DFT results

Crystal  Symmetry  System  Theory  Remark  Result
HgMg<sub>3</sub>STe<sub>3</sub>  Amm2, orthorhombic  -  MACE-MPA-0 (machine-learned potential)  -  maximum zone-centre phonon frequency ω<sub>max</sub> of the modelled cell 299.8 cm^-1
cubic germanium telluride  -  -  MACE-MPA-0 (machine-learned potential)  -  maximum zone-centre phonon frequency ω<sub>max</sub> of the modelled cell 86.77 cm^-1
SrCu<sub>2</sub>Ga  C2/m, monoclinic  -  MACE-MPA-0 (machine-learned potential)  -  maximum zone-centre phonon frequency ω<sub>max</sub> of the modelled cell 208.6 cm^-1
La<sub>4</sub>Ga<sub>2</sub>SiGe<sub>5</sub>  C2, monoclinic  -  SevenNet-0 (machine-learned potential)  doubtful: it relaxed to a cell whose proportions differ from the given one's by over 8%  maximum zone-centre phonon frequency ω<sub>max</sub> of the modelled cell 234.5 cm^-1; energy relative to the composition-weighted average of La<sub>2</sub>GaSi<sub>3</sub> and La<sub>2</sub>GaGe<sub>3</sub> in their Imm2 forms 9.055 meV atom⁻¹
Na<sub>5</sub>LiO<sub>6</sub>  R32, rhombohedral  -  MACE-MPA-0 (machine-learned potential)  -  maximum zone-centre phonon frequency ω<sub>max</sub> of the modelled cell 760.6 cm^-1
ZnPbHgSnS<sub>4</sub>  Pmm2, orthorhombic  -  PBEsol  -  maximum zone-centre phonon frequency ω<sub>max</sub> of the modelled cell 253.7 cm^-1
stannite-type copper zinc germanium sulfide  -  -  r2SCAN  -  maximum zone-centre phonon frequency ω<sub>max</sub> of the modelled cell 372.3 cm^-1
YClIBr  C2, monoclinic  -  r2SCAN+D3(BJ)  -  maximum zone-centre phonon frequency ω<sub>max</sub> of the modelled cell 258.9 cm^-1; energy relative to the composition-weighted average of YClBr<sub>2</sub> and YClI<sub>2</sub> in their C2/m forms 2.837 meV atom⁻¹
Cu2CrScO4  P2/m  on the lattice of Cu2CrGaO4  PBEsol  -  maximum zone-centre phonon frequency ω<sub>max</sub> of the modelled cell 780.0 cm^-1; maximum site-projected spin moment 2.435 μ_B
Sb2BiPTe2Se4  Cm  -  rVV10  -  maximum zone-centre phonon frequency ω<sub>max</sub> of the modelled cell 308.0 cm^-1
GeSi3  P2/m  -  PBEsol  -  maximum zone-centre phonon frequency ω<sub>max</sub> of the modelled cell 494.5 cm^-1
Cs<sub>4</sub>RbAgO<sub>2</sub>Te  P4/mmm, tetragonal  -  r2SCAN  -  maximum zone-centre phonon frequency ω<sub>max</sub> of the modelled cell 509.8 cm^-1; energy relative to the composition-weighted average of Cs<sub>5</sub>AgO<sub>2</sub>Te and Rb<sub>5</sub>AgO<sub>2</sub>Te in their P4/mmm forms 7.568 meV atom⁻¹
ZnGeO3  C2/c  -  r2SCAN  -  maximum zone-centre phonon frequency ω<sub>max</sub> of the modelled cell 827.8 cm^-1
TaCsOBr₃Cl  P1  -  r2SCAN  -  maximum zone-centre phonon frequency ω<sub>max</sub> of the modelled cell 628.2 cm^-1; energy relative to the composition-weighted average of CsTaOCl<sub>4</sub> and CsTaOBr<sub>4</sub> in their C2 forms -3.179 meV atom⁻¹
zinc blende lead sulfide  -  -  PBEsol  -  maximum zone-centre phonon frequency ω<sub>max</sub> of the modelled cell 223.8 cm^-1
B<sub>4</sub>SbAs<sub>3</sub>  P-43m, cubic  -  PBEsol  -  maximum zone-centre phonon frequency ω<sub>max</sub> of the modelled cell 737.9 cm^-1; energy relative to the composition-weighted average of BAs and BSb in their F-43m forms 50.19 meV atom⁻¹
Cu<sub>2</sub>ScAlCl<sub>8</sub>  C2, monoclinic  -  r2SCAN  -  maximum zone-centre phonon frequency ω<sub>max</sub> of the modelled cell 482.4 cm^-1; energy relative to the composition-weighted average of CuScCl<sub>4</sub> and CuAlCl<sub>4</sub> in their I-4 forms 0.858 meV atom⁻¹
CaBi<sub>2</sub>O<sub>4</sub>  C2/m, monoclinic  -  HSE06+D3(BJ)  -  maximum zone-centre phonon frequency ω<sub>max</sub> of the modelled cell 708.0 cm^-1
WSTe  Pm, monoclinic  -  r2SCAN+D3(BJ)  -  maximum zone-centre phonon frequency ω<sub>max</sub> of the modelled cell 399.8 cm^-1
TiSnTe2Se2  C2  -  LDA  -  maximum zone-centre phonon frequency ω<sub>max</sub> of the modelled cell 351.9 cm^-1
PbSn<sub>3</sub>Se<sub>4</sub>  Cmmm, orthorhombic  -  PBEsol  -  maximum zone-centre phonon frequency ω<sub>max</sub> of the modelled cell 147.5 cm^-1
NaLiAg<sub>2</sub>HfS<sub>4</sub>  P-42m, tetragonal  -  r2SCAN  -  maximum zone-centre phonon frequency ω<sub>max</sub> of the modelled cell 437.3 cm^-1; energy relative to the composition-weighted average of NaAg<sub>3</sub>HfS<sub>4</sub> and NaLi<sub>3</sub>HfS<sub>4</sub> in their P-43m forms -6.674 meV atom⁻¹
InBr<sub>3</sub> (indium(III) bromide)  C2/m, monoclinic  -  r2SCAN+D3(BJ)  -  maximum zone-centre phonon frequency ω<sub>max</sub> of the modelled cell 205.4 cm^-1
AcCuF<sub>6</sub>  C2/m, monoclinic  external pressure of 10 GPa  r2SCAN  -  maximum zone-centre phonon frequency ω<sub>max</sub> of the modelled cell 634.8 cm^-1; maximum site-projected spin moment 1.236 μ_B